{"compound": "gas-phase dissociative ionization e⁻ + MoO2(OMe) → MoO(OMe) + O⁺ + 2 e⁻", "method": "PBE0-D3(BJ)//ωB97X-D3(BJ)", "remark": "not checked against measurements", "thermodynamic threshold energy at 0 K [eV]": 19.94}